First-principles data

rigid-ion Morse (force field) predicts that monoclinic MgCoO2 (magnesium cobalt oxide) [Cm, no. 8] (-0.5% biaxial strain in the (100) plane) has a volume of 12 Å³/atom.